First-principles data

Ag<sub>4</sub>BeAl<sub>2</sub>Si<sub>3</sub>O<sub>12</sub> (space group P-42c); HSE06; volume: 17 Å³/atom